The (100) surface of WTiSiGe3 (C2) (6.3 Å film) was studied in HSE06 hybrid DFT (remark: doubtful: it includes the strain energy of another functional's geometry), where its surface energy equals 1.71 J m-2.